Calculated properties

Crystal & System & Functional & Remark & Gas-phase electronic part of the Gibbs energy barrier at 25 °C [kJ/mol] & Continuum solvation part of the Gibbs energy barrier at 25 °C [kJ/mol] & Zero-point part of the Gibbs energy barrier at 25 °C [kJ/mol] & Thermal enthalpy part of the Gibbs energy barrier at 25 °C [kJ/mol] & Entropic (-TΔS) part of the Gibbs energy barrier at 25 °C [kJ/mol] \\
\hline
the aqueous cleavage of the Si-O bond of Si(NH2)2(OH)-OSiH3 (a cluster model of silicon oxynitride) by H2F3⁻ & 3 further explicit waters, etchant at 1 mol/L, associative path & ωB97M-V/SMD//B3LYP-D4 & this method missed its lab check; probably overstates the barrier, as another protonated group would leave first & 84.0 & 16.8 & -6.4 & -1.2 & 3.3 \\
aqueous cleavage of the Ga-O bond of Ga(OH)2(H2O)-OSn(OH)3 (a cluster model of an oxide of In, Ga, Zn or Sn, such as IGZO or ITO) by water & 3 further explicit waters, in pure water, hydrolysis & ωB97M-V/SMD//B3LYP-D4 & this method missed its lab check; the metal has fewer neighbors than in many solids, so may react far more easily than its film; the metal may hold too few waters; ωB97M-V's barriers on metals are below measured ones; forms with a further bridge, which can be much lower, were left out & 45.3 & -0.7 & -8.4 & 0.9 & -3.7 \\
HF-induced Si–N bond scission at the Si(OH)$_{2}$-NH unit of the silicon nitride model ring Si(OH)$_{2}$NH(SiH$_{2}$NH) in water & 3 further explicit waters, etchant at 1 mol/L, direct path with no adduct & ωB97M-V/SMD//B3LYP-D4 & this method missed its lab check; ωB97M-V's Si-N barriers are far below those from measured etch rates & -50.7 & 5.8 & 15.1 & -0.2 & 50.8 \\
Si-H oxidation in Si(OSiH$_{3}$)$_{2}$(SiH$_{3}$)-H by aqueous ClO⁻ (Si native oxide cluster model) & 3 further explicit waters, etchant at 1 mol/L, multistep oxidation & ωB97M-V/SMD//B3LYP-D4 & this method missed its lab check; only the oxidant's O transfer was searched, and its Cl transfer may be much faster & -61.8 & 51.3 & 11.1 & -4.8 & 71.3 \\
the aqueous cleavage of the B-N bond of B(NH2)2-NHB(NH2)2 (a cluster model of boron nitride) by HF2⁻ & 3 further explicit waters, etchant at 1 mol/L, associative path & ωB97M-V/SMD//B3LYP-D4 & this method missed its lab check & 14.1 & -30.2 & 20.0 & -1.7 & 56.5 \\
cleavage of the Ga–O bond by H$_{2}$O$_{2}$ (O–O bond retained) in water for the Ga(OH)F(H$_{2}$O)-OGa(OH)$_{2}$(H$_{2}$O) cluster model of Ga$_{2}$O$_{3}$ & 3 further explicit waters, etchant at 1 mol/L, a path on which the metal first binds the new group & ωB97M-V/SMD//B3LYP-D4 & this method missed its lab check; the metal has fewer neighbors than in many solids, so may react far more easily than its film; the metal may hold too few waters; ωB97M-V's barriers on metals are below measured ones; forms with a further bridge, which can be much lower, were left out & 45.8 & -2.6 & -4.3 & -2.7 & 4.3 \\
the aqueous cleavage of the Ga-O bond of Ga(OH)2(H2O)-OSi(OH)3 (a cluster model of a silicate of Ga) by acid hydrolysis with H3O⁺ & 3 further explicit waters, etchant at 1 mol/L, hydrolysis & ωB97M-V/SMD//B3LYP-D4 & this method missed its lab check; the metal has fewer neighbors than in many solids, so may react far more easily than its film; the metal may hold too few waters; ωB97M-V's barriers on metals are below measured ones; forms with a further bridge, which can be much lower, were left out & 47.1 & -11.7 & -2.9 & -5.3 & 9.4 \\
attack of F⁻(aq) that cleaves the Sn–O linkage in SnF$_{3}$–OSi(OH)$_{3}$ (a molecular model of tin silicate) & 3 further explicit waters, etchant at 1 mol/L, a path on which the metal first binds the new group & ωB97M-V/SMD//B3LYP-D4 & this method missed its lab check; rough, as its top isn't a saddle; the metal has fewer neighbors than in many solids, so may react far more easily than its film; the metal may hold too few waters; ωB97M-V's barriers on metals are below measured ones; forms with a further bridge, which can be much lower, were left out & 4.1 & 69.2 & -3.4 & -0.6 & 1.2 \\
cleavage of the Si–Br bond in Si(SiH$_{3}$)$_{3}$–Br (a cluster model of halogen-etched silicon) by HF in aqueous solution & 3 further explicit waters, etchant at 1 mol/L, associative path & ωB97M-V/SMD//B3LYP-D4 & this method missed its lab check & 6.4 & -24.2 & -1.0 & 2.3 & 46.1 \\
the aqueous oxidation of the Si-B bond of SiH2(OH)-BH3⁻ (a cluster model of boron-doped silicon) by ClO⁻ & 3 further explicit waters, etchant at 1 mol/L, one-step oxidation & ωB97M-V/SMD//B3LYP-D4 & this method missed its lab check; continuum solvation is poor at so high a charge; only the oxidant's O transfer was searched, and its Cl transfer may be much faster & 264.5 & -241.2 & 7.8 & -1.0 & 52.4 \\
AlCl2(H2O)–SbH2 + H3O⁺(aq) (Al–Sb acid hydrolysis, AlSb cluster model) & 3 more waters included explicitly, 1 mol dm⁻³ etchant, proceeds by hydrolysis & ωB97M-V/SMD//B3LYP-D4 & this method missed its lab check; the metal has fewer neighbors than in many solids, so may react far more easily than its film; the metal may hold too few waters; ωB97M-V's barriers on metals are below measured ones & -67.3 & 46.9 & 0.3 & -3.2 & 63.2 \\
aqueous Si–N bond cleavage in SiH(OH)$_{2}$-NHSiH$_{3}$ (Si3N4 cluster model) by H2O with the assistance of NH$_{3}$ & 3 further explicit waters, etchant at 1 mol/L, associative path & ωB97M-V/SMD//B3LYP-D4 & this method missed its lab check; ωB97M-V's Si-N barriers are far below those from measured etch rates & -47.9 & 35.1 & 10.8 & -5.8 & 65.6 \\
wet-etch step hydrolysing the Si-H bond of SiH(GeH$_{3}$)$_{2}$-H (SiGe cluster model) with acid H$_{3}$O⁺ in water & 3 further explicit waters, etchant at 1 mol/L, direct path with no adduct & ωB97M-V/SMD//B3LYP-D4 & this method missed its lab check; probably too high, as the hydronium must stay beside the bond & 80.3 & 0.6 & 1.2 & -1.4 & 55.3 \\
the aqueous cleavage of the Si-Sb bond of SiH2(OH)-SbH2 (a cluster model of antimony-doped silicon) by HF with H3O⁺ & 3 further explicit waters, etchant at 1 mol/L, its parts already together, associative path & ωB97M-V/SMD//B3LYP-D4 & this method missed its lab check & 91.3 & -84.5 & 15.5 & 1.6 & 47.3 \\
Si–Si bond oxidation by H$_{2}$O$_{2}$ in water (Si(SiH$_{3}$)(SnH$_{3}$)(OH)-SiH$_{3}$ cluster model of SiGeSn) & 3 further explicit waters, etchant at 1 mol/L, multistep oxidation & ωB97M-V/SMD//B3LYP-D4 & this method missed its lab check & 1.7 & 49.2 & 3.6 & -3.9 & 62.3 \\
the aqueous cleavage of the Si-O bond of SiF3-OSn(OH)3 (a cluster model of a silicate of Sn) by HF2⁻ & 3 further explicit waters, etchant at 1 mol/L, associative path & ωB97M-V/SMD//B3LYP-D4 & this method missed its lab check; another path, with a much lower barrier, may be taken instead; the metal has fewer neighbors than in many solids, so may react far more easily than its film; the metal may hold too few waters; forms with a further bridge, which can be much lower, were left out & -29.8 & 63.4 & -2.8 & 0.6 & -3.1 \\
Ti–O bond cleavage in Ti(OH)$_{3}$-OTi(OH)$_{3}$ (a cluster model of TiO$_{2}$) by F⁻ in aqueous solution & 3 further explicit waters, etchant at 1 mol/L, a path on which the metal first binds the new group & ωB97M-V/SMD//B3LYP-D4 & this method missed its lab check; the metal has fewer neighbors than in many solids, so may react far more easily than its film; the metal may hold too few waters; ωB97M-V's barriers on metals are below measured ones; forms with a further bridge, which can be much lower, were left out & 161.7 & -121.4 & -3.1 & -1.0 & 3.7 \\
H$_{3}$PO$_{4}$-promoted aqueous-phase hydrolysis of the Si-O linkage in the SiH(GeH$_{3}$)$_{2}$-OH cluster representing SiGe & 3 further explicit waters, etchant at 1 mol/L, associative path & ωB97M-V/SMD//B3LYP-D4 & this method missed its lab check & 1.0 & 7.5 & 1.7 & -0.8 & 57.4 \\
the aqueous cleavage of the Si-C bond of Si(OH)2-CH2 in the ring Si(OH)2CH2(SiH2CH2)2 (a cluster model of SiC or SiCO) by HF & 3 further explicit waters, etchant at 1 mol/L, associative path & ωB97M-V/SMD//B3LYP-D4 & this method missed its lab check; a lower path may exist & 116.3 & -0.3 & 3.2 & -0.4 & 51.2 \\
reaction of H$_{3}$O⁺(aq) with the SiO$_{2}$ model cluster Si(OH)F$_{2}$-OSiH$_{3}$ that hydrolyzes the Si–O bond & 1 further explicit water, etchant at 1 mol/L, associative path & ωB97M-V/SMD//B3LYP-D4 & this method missed its lab check; with so few waters the barrier may be far off & 2.9 & 35.9 & 14.7 & -3.4 & 52.1 \\
aqueous-phase silicon–oxygen bond scission by H$_{3}$PO$_{4}$ with H$_{3}$O⁺ participation in silicon oxynitride modeled as the Si(NH$_{2}$)(OH)$_{2}$-OSiH$_{3}$ cluster & 3 further explicit waters, etchant at 1 mol/L, its parts already together, associative path & ωB97M-V/SMD//B3LYP-D4 & this method missed its lab check; B3LYP-D4 and ωB97M-V disagree, so the saddle may be misplaced & 32.8 & 16.7 & -4.9 & 1.3 & -2.3 \\
aqueous-phase Ge–O bond scission by F⁻ in the Ge(OH)$_{3}$-OSiH$_{3}$ model cluster for the oxide of SiGe & 2 further explicit waters, etchant at 1 mol/L, associative path & ωB97M-V/SMD//B3LYP-D4 & this method missed its lab check & 47.4 & 11.6 & -3.4 & -2.8 & 4.3 \\
aqueous reaction of water with the SiO$_{2}$ model cluster Si(OH)$_{2}$F-OSiH$_{3}$ that breaks the Si–O bond & no further explicit waters, etchant at 1 mol/L, associative path & ωB97M-V/SMD//B3LYP-D4 & this method missed its lab check & 87.8 & 5.0 & 3.5 & -5.7 & 35.1 \\
aqueous peracetic acid with HF oxidizing the Ge-Ge bond of the germanium model cluster GeH(GeH$_{3}$)$_{2}$-GeH$_{3}$ & 3 further explicit waters, etchant at 1 mol/L, its parts already together, one-step oxidation & ωB97M-V/SMD//B3LYP-D4 & this method missed its lab check; B3LYP-D4 and ωB97M-V disagree, so the saddle may be misplaced; probably too high, as this functional overestimates saddles with a long O-O bond; ωB97M-V's barriers for Ge and SiGe are far above those from measured etch rates & 132.9 & -31.3 & -3.4 & 6.9 & 41.4 \\